DFT results

1. NbK3O8 [I-42m, no. 121], N on the O site (NO) (3-fold site), site fraction 1/16: optB86b-vdW total magnetic moment per cell 1 Bohr magnetons, largest local spin magnetic moment μ_spin 0.450 Bohr magnetons
2. Ge3Si11 [R3m], neutral Ge vacancy (next to 3 Ge and 1 Si), 42-atom cell: DFT (r2SCAN) total magnetic moment per cell 0.022 Bohr magnetons, largest local spin magnetic moment μ_spin 0.002 Bohr magnetons
3. cuprite copper(I) oxide, neutral interstitial H (H_i), 24-atom host supercell: PBE+U total magnetic moment per cell 1 Bohr magnetons, largest local spin magnetic moment μ_spin 0.258 Bohr magnetons
4. AlInAs2 [P1, no. 1], neutral missing As atom (VAs) (site 1 of 6), 24-atom host supercell: DFT (LDA) (remark: doubtful) total magnetic moment per cell 0.000 Bohr magnetons, largest local spin magnetic moment μ_spin 0.000 Bohr magnetons
5. Si2GeN4 [P1, no. 1], Ga on the Ge site (GaGe) (site 2 of 4), site fraction 1/4: PBE+D3(BJ) (remark: doubtful: the moment doesn't fit the electron count, so bands are partly filled on this k-mesh) total magnetic moment per cell 0.509 Bohr magnetons, largest local spin magnetic moment μ_spin 0.197 Bohr magnetons
6. Cs2PtI6 [Fm-3m], Ga substituting for Pt, 1 in 4: DFT-PBEsol (remark: doubtful) total magnetic moment per cell 0.404 Bohr magnetons, largest local spin magnetic moment μ_spin 0.023 Bohr magnetons
7. TiSnS4 [P-3m1, no. 164], As on the S site (AsS) (next to 3 Ti), As doping level: 6.25%: MS2 (remark: doubtful: the moment doesn't fit the electron count, so bands are partly filled on this k-mesh) total magnetic moment per cell 0.555 Bohr magnetons, largest local spin magnetic moment μ_spin 0.112 Bohr magnetons
8. Al3Ga5Se6S2 [P3m1, no. 156], neutral missing Al atom (VAl) (site 1 of 3), 48-atom host supercell: PBE+D3(BJ) (remark: doubtful: the moment doesn't fit the electron count, so bands are partly filled on this k-mesh) total magnetic moment per cell 0.709 Bohr magnetons, largest local spin magnetic moment μ_spin 0.098 Bohr magnetons